Simulation summary

* O-vacancy center (2 adjacent O exchanged for 2 N) near the interface in model 2 of the all-amorphous SiO2-on-InGaZnO4 heterostructure, in the amorphous InGaZnO4, 6.6 Å away from interface 1: r²SCAN (remark: one site in one model; the glass itself may hold the carrier; the defect moves or rebonds away from this site; an unsure charge correction; the same calculation in HSE06 missed its lab check) thermodynamic charge-state transition energy (+3/+2) measured from the valence band top of amorphous InGaZnO4 1.11 eV
* O vacancy with added NH near the a-Al2O3/a-InGaZnO4 interface, in the amorphous InGaZnO4, 0.7 Å away from interface 2: HISS (remark: one site in one model; a metastable level in HSE06; the passivant doesn't stay bonded at the defect; includes a wider rearrangement of the stack; an unsure charge correction; the same calculation in HSE06 missed its lab check) thermodynamic charge-state transition energy (+4/+3) measured from the valence band top of amorphous InGaZnO4 1.00 eV, thermodynamic charge-state transition energy (+3/+2) measured from the valence band top of amorphous InGaZnO4 1.06 eV
* an O vacancy near the interface of amorphous HfO2 on amorphous InGaZnO4, 6.3 Å into the amorphous InGaZnO4 from interface 1: TASK (remark: one site in one model; a metastable level in HSE06; the glass itself may hold the carrier; a nearby site is lower; a lower state of another sort isn't counted; a lower structure may be missing; the same calculation in HSE06 missed its lab check) thermodynamic charge-state transition energy (+2/+1) measured from the valence band top of amorphous InGaZnO4 2.23 eV